First-principles data

| Crystal | Space group | Case | Method | Minimum direct G0W0 band gap (HSE06 starting point) [eV] | Excess of the smallest direct quasiparticle bandgap over the fundamental one in one-shot GW from HSE06 [eV] |
|---|---|---|---|---|---|
| orthorhombic Au2CsAs | Imma, no. 74 | start: HSE06 | G0W0 from HSE06 | 2.43 | 0.18 |
| K4Ca2Sb2Te | I4/mmm | start: HSE06 | G0W0 from HSE06 | 2.93 | 0.12 |
| tetragonal ZnBaAsF | P4/nmm, no. 129 | start: HSE06 | G0W0 from HSE06 | 1.57 | 0.00 |
| rhombohedral MgCsH3 | R-3m, no. 166 | - | G0W0 from HSE06 | 5.91 | 0.58 |
| orthorhombic K2PH2 | Imm2, no. 44 | start: HSE06 | G0W0 from HSE06 | 3.00 | 0.00 |
| monoclinic BeBa2H6 | C2, no. 5 | start: HSE06 | G0W0 from HSE06 | 5.68 | 0.53 |
| Ag2PdBr6 | P-31m | start: HSE06 | G0W0 from HSE06 | 1.11 | 0.37 |
| Ba7O2(O2)5 | I4/mmm | - | G0W0 from HSE06 | 4.24 | 0.28 |
| monoclinic BiRbClF6 | Cm, no. 8 | start: HSE06 | G0W0 from HSE06 | 6.31 | 0.00 |
| Cs3MgH5 | I4/mcm | - | G0W0 from HSE06 | 5.22 | 0.00 |
| monoclinic In3O4F | C2/m, no. 12 | start: HSE06 | G0W0 from HSE06 | 3.59 | 0.48 |
| cotunnite-type CaH2 | Pnma | - | G0W0 from HSE06 | 6.32 | 0.93 |
| rhombohedral SrLi4As2 | R-3m, no. 166 | start: HSE06 | G0W0 from HSE06 | 2.72 | 0.64 |
| tetragonal ZnKCsTe2 | I4mm, no. 107 | start: HSE06 | G0W0 from HSE06 | 3.82 | 0.11 |
| half-Heusler RuTaSb | - | - | G0W0 from HSE06 | 2.15 | 1.12 |
| orthorhombic Ba3K2S6 | Pmm2, no. 25 | start: HSE06 | G0W0 from HSE06 | 3.75 | 0.11 |
| tetragonal CoSr2H5 | I4mm, no. 107 | start: HSE06 | G0W0 from HSE06 | 1.55 | 0.03 |
| BiCdS2Cl | Pnma | - | G0W0 from HSE06 | 3.16 | 0.00 |
| rhombohedral Rb2Ge2O3 | R-3m, no. 166 | - | G0W0 from HSE06 | 3.16 | 0.00 |
| Na2CoH5 | P4/mmm | start: HSE06 | G0W0 from HSE06 | 3.89 | 0.13 |